LAK with a full core hole on r2SCAN geometries gives an O atom (neighbours In at 2.13 Å (which has 6 O), In at 2.15 Å (5 O), In at 2.18 Å (6 O), In at 2.43 Å (5 O); 3.04 Å from the defect) at an O vacancy (charge +2; the missing O was bonded to 3 In; nearest metals In at 2.1 Å, In at 2.5 Å, In at 3.3 Å, In at 3.4 Å and In at 3.5 Å) in In₂O₃ with an amorphous structure (remark: such values missed their lab check; a learned potential made the glass; includes a lasting rearrangement of the glass) a shift of the onset of the O K-edge absorption (relative to the same atom without the defect) of -0.68 eV and a shift of the centroid of the O K-edge absorption (relative to the same atom without the defect) of -0.03 eV.
r2SCAN with half a core hole gives the O atom (of those within 4 Å) whose 1s level changes most at an O vacancy (charge 0) in amorphous InGaZnO4 of low density (5.53 g/cm³) (remark: such values missed their lab check; a learned potential made the glass; some sites may ionize in a larger cell; some sites include a lasting rearrangement of the glass) a shift of the onset of the O K-edge absorption (relative to the same atom without the defect, mean over 16 sites) of -0.37 eV, a shift of the onset of the O K-edge absorption (relative to the same atom without the defect, lowest of 16 sites) of -1.15 eV, a shift of the onset of the O K-edge absorption (relative to the same atom without the defect, highest of 16 sites) of 0.69 eV, a scatter (1σ) of the shift of the onset of the O K-edge absorption (over 16 sites) of 0.41 eV, a shift of the onset of the O K-edge absorption (relative to the same atom without the defect, mean over the 3 sites where it's bonded to 2 Ga and 1 Zn) of -0.33 eV and a shift of the onset of the O K-edge absorption (relative to the same atom without the defect, mean over the 5 sites where it's bonded to 1 In, 1 Ga and 1 Zn) of -0.27 eV.
r2SCAN with a full core hole gives an O atom (neighbours Ga at 1.87 Å (which has 4 O), Ga at 1.88 Å (5 O), Ga at 1.89 Å (4 O); 2.4 Å from the defect) at an O vacancy (charge 0; the missing O was bonded to 4 Ga; nearest metals Ga at 1.5 Å, Ga at 1.8 Å, Ga at 2.3 Å, Ga at 2.3 Å and Ga at 3.4 Å) in Ga₂O₃ with an amorphous structure (remark: such values missed their lab check; a learned potential made the glass) a shift of the onset of the O K-edge absorption (relative to the same atom without the defect) of 0.01 eV and a shift of the centroid of the O K-edge absorption (relative to the same atom without the defect) of -0.20 eV.
r2SCAN with a full core hole predicts that an O atom (of a hydroxyl; neighbours Ga at 1.90 Å (which has 4 O), Zn at 2.04 Å (4 O); H at 0.981 Å; 0.98 Å from the defect) at interstitial H (charge +1; as a hydroxyl; nearest metals Ga at 2.4 Å, Zn at 2.6 Å, In at 2.6 Å, Ga at 3.1 Å and Ga at 3.5 Å) in amorphous 1:1:4 indium-gallium-zinc oxide (remark: such values missed their lab check; a learned potential made the glass) has a shift of the onset of the O K-edge absorption (relative to the same atom without the defect) of 2.11 eV and a shift of the centroid of the O K-edge absorption (relative to the same atom without the defect) of 0.87 eV.
r2SCAN with a full core hole gives an O atom (neighbours Ga at 1.84 Å (which has 4 O), Ga at 1.92 Å (4 O), In at 2.09 Å (5 O); 2.4 Å from the defect) at an O vacancy (charge +2; the missing O was bonded to 2 In and 1 Ga; nearest metals In at 2.2 Å, In at 2.2 Å, Ga at 2.3 Å, Ga at 3.5 Å and Ga at 3.5 Å) in a-InGaO (In:Ga = 1:1) (remark: such values missed their lab check; a learned potential made the glass) a shift of the onset of the O K-edge absorption (relative to the same atom without the defect) of -0.29 eV and a shift of the centroid of the O K-edge absorption (relative to the same atom without the defect) of -0.21 eV.
r2SCAN with a full core hole predicts that an O atom (neighbours Zn at 1.95 Å (which has 4 O), Zn at 2.01 Å (4 O), In at 2.04 Å (4 O), Zn at 2.34 Å (5 O); 3.06 Å from the defect) at an O vacancy (charge 0; the missing O was bonded to 3 In and 1 Zn; nearest metals Zn at 1.7 Å, In at 2.1 Å, In at 2.1 Å, In at 2.6 Å and In at 3.5 Å) in amorphous 2:1:1 indium-gallium-zinc oxide (remark: such values missed their lab check; a learned potential made the glass) has a shift of the onset of the O K-edge absorption (relative to the same atom without the defect) of -0.08 eV and a shift of the centroid of the O K-edge absorption (relative to the same atom without the defect) of 0.11 eV.
LAK with a full core hole on r2SCAN geometries gives an O atom (of a hydroxyl; neighbours Zn at 2.03 Å (which has 4 O), Zn at 2.05 Å (5 O), In at 2.26 Å (5 O); H at 0.979 Å; 0.98 Å from the defect) at interstitial H (charge +1; as a hydroxyl; nearest metals Zn at 2.3 Å, Zn at 2.4 Å, Zn at 2.4 Å, In at 2.5 Å and Ga at 3.0 Å) in amorphous 4:2:3 indium-gallium-zinc oxide (remark: such values missed their lab check; a learned potential made the glass) a shift of the onset of the O K-edge absorption (relative to the same atom without the defect) of 2.30 eV and a shift of the centroid of the O K-edge absorption (relative to the same atom without the defect) of 0.79 eV.
r2SCAN with a full core hole gives an O atom (neighbours Zn at 1.85 Å (which has 4 O), Zn at 1.86 Å (4 O), In at 2.02 Å (6 O); 3.45 Å from the defect) at an O vacancy (charge +2; the missing O was bonded to 4 Zn; nearest metals Zn at 2.4 Å, Zn at 2.5 Å, Zn at 2.6 Å, Zn at 2.6 Å and Zn at 3.3 Å) in a-InZnO (In:Zn = 1:3) (remark: such values missed their lab check; a learned potential made the glass; includes a lasting rearrangement of the glass) a shift of the onset of the O K-edge absorption (relative to the same atom without the defect) of -0.58 eV and a shift of the centroid of the O K-edge absorption (relative to the same atom without the defect) of 0.10 eV.
r2SCAN with a full core hole gives an O atom (neighbours Ga at 1.83 Å (which has 4 O), Ga at 1.95 Å (5 O), In at 2.21 Å (6 O); 3.92 Å from the defect) at an O vacancy (charge 0; the missing O was bonded to 2 In, 1 Ga and 1 Zn; nearest metals Zn at 1.5 Å, In at 1.9 Å, Ga at 2.5 Å, In at 2.6 Å and Zn at 3.1 Å) in amorphous 2:1:2 indium-gallium-zinc oxide (remark: such values missed their lab check; a learned potential made the glass) a shift of the onset of the O K-edge absorption (relative to the same atom without the defect) of -0.23 eV and a shift of the centroid of the O K-edge absorption (relative to the same atom without the defect) of 0.06 eV.
r2SCAN with a full core hole predicts that an O atom (neighbours In at 2.06 Å (which has 5 O), In at 2.10 Å (5 O), In at 2.13 Å (5 O); 2.61 Å from the defect) at an O vacancy (charge 0; the missing O was bonded to 2 In and 2 Ga; nearest metals Ga at 1.5 Å, Ga at 1.7 Å, In at 2.3 Å, In at 2.4 Å and Ga at 3.4 Å) in amorphous 4:1:1 indium-gallium-zinc oxide (remark: such values missed their lab check; a learned potential made the glass; the structure isn't a minimum in HSE06) has a shift of the onset of the O K-edge absorption (relative to the same atom without the defect) of -0.23 eV and a shift of the centroid of the O K-edge absorption (relative to the same atom without the defect) of -0.08 eV.
r2SCAN with a full core hole gives an O atom (of a hydroxyl; neighbours Ga at 1.88 Å (which has 4 O), Zn at 2.04 Å (4 O); H at 0.981 Å; 0.98 Å from the defect) at interstitial H (charge +1; as a hydroxyl; nearest metals Ga at 2.3 Å, Zn at 2.4 Å, Ga at 2.7 Å, Zn at 2.9 Å and Ga at 3.6 Å) in amorphous In-Ga-Zn oxide (In:Ga:Zn = 1:1:2) (remark: such values missed their lab check; a learned potential made the glass) a shift of the onset of the O K-edge absorption (relative to the same atom without the defect) of 1.59 eV and a shift of the centroid of the O K-edge absorption (relative to the same atom without the defect) of 0.33 eV.
r2SCAN with half a core hole gives an O atom (neighbours Zn at 1.88 Å (which has 3 O), Ga at 1.97 Å (4 O), Zn at 2.04 Å (4 O), Zn at 2.07 Å (4 O); 2.38 Å from the defect) at an O vacancy (charge +2; the missing O was bonded to 1 Ga and 3 Zn; nearest metals Ga at 2.1 Å, Zn at 2.4 Å, Zn at 2.4 Å, Zn at 2.6 Å and Zn at 2.9 Å) in amorphous 1:3:6 indium-gallium-zinc oxide (remark: such values missed their lab check; a learned potential made the glass; includes a lasting rearrangement of the glass) a shift of the onset of the O K-edge absorption (relative to the same atom without the defect) of 0.54 eV and a shift of the centroid of the O K-edge absorption (relative to the same atom without the defect) of -0.27 eV.
LAK with a full core hole on r2SCAN geometries gives an O atom (neighbours In at 2.10 Å (which has 5 O), In at 2.12 Å (6 O), In at 2.12 Å (5 O); 2.23 Å from the defect) at an O vacancy (charge +2; the missing O was bonded to 3 In; nearest metals In at 2.2 Å, In at 2.2 Å, In at 2.7 Å, In at 3.4 Å and In at 3.6 Å) in amorphous 3:1:1 indium-gallium-zinc oxide (remark: such values missed their lab check; a learned potential made the glass; includes a lasting rearrangement of the glass) a shift of the onset of the O K-edge absorption (relative to the same atom without the defect) of 0.14 eV and a shift of the centroid of the O K-edge absorption (relative to the same atom without the defect) of -0.32 eV.
LAK with a full core hole on r2SCAN geometries predicts that an O atom (neighbours Ga at 1.91 Å (which has 5 O), In at 2.09 Å (5 O), In at 2.35 Å (6 O), In at 2.40 Å (6 O); 2.88 Å from the defect) at an O vacancy (charge +2; the missing O was bonded to 2 In and 1 Ga; nearest metals In at 2.1 Å, Ga at 2.4 Å, In at 2.8 Å, In at 3.1 Å and In at 3.5 Å) in a-InGaO (In:Ga = 3:1) (remark: such values missed their lab check; a learned potential made the glass; includes a lasting rearrangement of the glass) has a shift of the onset of the O K-edge absorption (relative to the same atom without the defect) of 0.05 eV and a shift of the centroid of the O K-edge absorption (relative to the same atom without the defect) of -0.44 eV.
r2SCAN with a full core hole gives an O atom (neighbours Ga at 1.91 Å (which has 3 O), Zn at 1.96 Å (4 O), Zn at 2.02 Å (4 O), Zn at 2.05 Å (4 O); 2.48 Å from the defect) at an O vacancy (charge 0; the missing O was bonded to 1 In, 1 Ga and 2 Zn; nearest metals Ga at 1.5 Å, In at 2.0 Å, Zn at 2.1 Å, Zn at 2.8 Å and Zn at 2.9 Å) in amorphous 5:1:6 indium-gallium-zinc oxide (remark: such values missed their lab check; a learned potential made the glass) a shift of the onset of the O K-edge absorption (relative to the same atom without the defect) of 0.20 eV and a shift of the centroid of the O K-edge absorption (relative to the same atom without the defect) of 0.27 eV.
LAK with a full core hole on r2SCAN geometries gives an O atom (of a hydroxyl; neighbours Zn at 2.14 Å (which has 5 O), In at 2.15 Å (6 O), In at 2.57 Å (6 O); H at 0.979 Å; 0.98 Å from the defect) at interstitial H (charge +1; as a hydroxyl; nearest metals Zn at 2.4 Å, In at 2.5 Å, In at 2.7 Å, Ga at 3.0 Å and In at 3.0 Å) in amorphous 3:1:2 indium-gallium-zinc oxide (remark: such values missed their lab check; a learned potential made the glass) a shift of the onset of the O K-edge absorption (relative to the same atom without the defect) of 1.92 eV and a shift of the centroid of the O K-edge absorption (relative to the same atom without the defect) of 0.92 eV.
LAK with a full core hole on r2SCAN geometries gives an O atom (neighbours Ga at 1.86 Å (which has 4 O), In at 2.06 Å (5 O), In at 2.17 Å (3 O); 3.22 Å from the defect) at an O vacancy (charge 0; the missing O was bonded to 3 In; nearest metals In at 1.4 Å, In at 2.1 Å, In at 2.2 Å, In at 3.2 Å and In at 3.6 Å) in amorphous 10:1:1 indium-gallium-zinc oxide (remark: such values missed their lab check; a learned potential made the glass) a shift of the onset of the O K-edge absorption (relative to the same atom without the defect) of -0.73 eV and a shift of the centroid of the O K-edge absorption (relative to the same atom without the defect) of -0.19 eV.
r2SCAN with half a core hole predicts that the O atom (of those within 4 Å) whose 1s level changes most at an O vacancy (charge +2) in amorphous 5:1:3 indium-gallium-zinc oxide (remark: such values missed their lab check; a learned potential made the glass; some sites aren't minima in HSE06; some sites include a lasting rearrangement of the glass) has a shift of the onset of the O K-edge absorption (relative to the same atom without the defect, mean over 16 sites) of -0.34 eV, a shift of the onset of the O K-edge absorption (relative to the same atom without the defect, lowest of 16 sites) of -0.98 eV, a shift of the onset of the O K-edge absorption (relative to the same atom without the defect, highest of 16 sites) of 0.12 eV, a scatter (1σ) of the shift of the onset of the O K-edge absorption (over 16 sites) of 0.33 eV, a shift of the onset of the O K-edge absorption (relative to the same atom without the defect, mean over the 3 sites where it's bonded to 2 In and 2 Zn) of -0.75 eV and a shift of the onset of the O K-edge absorption (relative to the same atom without the defect, mean over the 4 sites where it's bonded to 3 In and 1 Zn) of -0.12 eV.
LAK with a full core hole on r2SCAN geometries predicts that an O atom (neighbours Zn at 1.85 Å (which has 4 O), In at 2.13 Å (6 O), In at 2.19 Å (6 O); 3.82 Å from the defect) at an O vacancy (charge 0; the missing O was bonded to 4 In; nearest metals In at 1.7 Å, In at 2.2 Å, In at 2.3 Å, In at 2.6 Å and Zn at 3.1 Å) in a-InZnO (In:Zn = 1:1) (remark: such values missed their lab check; a learned potential made the glass; includes a lasting rearrangement of the glass) has a shift of the onset of the O K-edge absorption (relative to the same atom without the defect) of -0.13 eV and a shift of the centroid of the O K-edge absorption (relative to the same atom without the defect) of 0.35 eV.
r2SCAN with half a core hole gives an O atom (of a hydroxyl; neighbours Ga at 1.83 Å (which has 4 O), In at 2.16 Å (6 O); H at 1.004 Å; 1.0 Å from the defect) at interstitial H (charge +1; as a hydroxyl; nearest metals Ga at 2.3 Å, Ga at 2.5 Å, Ga at 2.6 Å, In at 2.7 Å and In at 3.5 Å) in amorphous 2:2:1 indium-gallium-zinc oxide (remark: such values missed their lab check; a learned potential made the glass; includes a lasting rearrangement of the glass) a shift of the onset of the O K-edge absorption (relative to the same atom without the defect) of 1.34 eV and a shift of the centroid of the O K-edge absorption (relative to the same atom without the defect) of 1.61 eV.